reaction of CuI with Si<sub>2</sub>Cl<sub>6</sub> to form Cu(SiCl<sub>3</sub>) and SiCl<sub>3</sub>I in the gas phase by ωB97X-D3(BJ) → Δ‡S at 298 K and 1 bar (singlet PES, referenced to separated reactants) -166.2 J/(mol K), ΔZPE‡ (singlet, relative to separated reactants) 1.4 kJ/mol
gas-phase ligand-exchange reaction WH(CH<sub>3</sub>)<sub>5</sub> + SiH<sub>4</sub> → WH<sub>2</sub>(CH<sub>3</sub>)<sub>4</sub> + SiH<sub>3</sub>CH<sub>3</sub> by ωB97X-D3(BJ) → Δ‡S at 298 K and 1 bar (singlet PES, referenced to separated reactants) -176.2 J/(mol K), ΔZPE‡ (singlet, relative to separated reactants) 18.9 kJ/mol
gas-phase oxidative addition Cu(hfac) + CH3OH → CuH(CH3O)(hfac), hfac: hexafluoroacetylacetonate by ωB97X-D3(BJ) → Δ‡S at 298 K and 1 bar (singlet PES, referenced to separated reactants) -168.0 J/(mol K), ΔZPE‡ (singlet, relative to separated reactants) -4.1 kJ/mol
the gas-phase protolysis ScCp3 + CH3OH → Sc(CH3O)Cp2 + CpH by ωB97X-D3(BJ) → Δ‡S at 298 K and 1 bar (singlet PES, referenced to separated reactants) -161.8 J/(mol K), ΔZPE‡ (singlet, relative to separated reactants) -9.3 kJ/mol
gas-phase protolysis WH2Cp2 + (CH3)3CNH2 → WH((CH3)3CNH)Cp2 + H2 by ωB97X-D3(BJ) → Δ‡S at 298 K and 1 bar (singlet PES, referenced to separated reactants) -180.5 J/(mol K), ΔZPE‡ (singlet, relative to separated reactants) -3.8 kJ/mol
the gas-phase addition RuOF4 + HI → Ru(OH)F4I by ωB97X-D3(BJ) (remark: spin-contaminated) → Δ‡S at 298 K and 1 bar (singlet PES, referenced to separated reactants) -136.9 J/(mol K), ΔZPE‡ (singlet, relative to separated reactants) -3.3 kJ/mol
vapor-phase protonolysis (η⁵-C5H5)Ta(CO)4 + HCOOH → Ta(HCOO)(CO)<sub>4</sub> + CpH by ωB97X-D3(BJ) → Δ‡S at 298 K and 1 bar (singlet PES, referenced to separated reactants) -175.4 J/(mol K), ΔZPE‡ (singlet, relative to separated reactants) -11.9 kJ/mol
gas-phase HF activation by PtCl₂(CO) through oxidative addition to yield PtHCl₂F(CO) by ωB97X-D3(BJ) → Δ‡S at 298 K and 1 bar (singlet PES, referenced to separated reactants) -139.5 J/(mol K), ΔZPE‡ (singlet, relative to separated reactants) -2.5 kJ/mol